First-principles data

With DFT-PBEsol, we obtain for Sc3O [P6322] (+1% biaxial strain in the (0001) plane) a volume of 17.5 Å³/atom.
With PET-OMat-S (machine-learned potential), we obtain for MnP2PdZr4 [Pm, monoclinic] a volume of 17.7 Å³/atom.
Calculations on CoLaSb [I41md, tetragonal] with OFR2 yield a volume of 23.1 Å³/atom.
Calculations on ordered Ga0.2Al0.8P0.8Sb0.2 [R3m, rhombohedral] with GFN1-xTB (tight binding) yield a volume of 22.2 Å³/atom.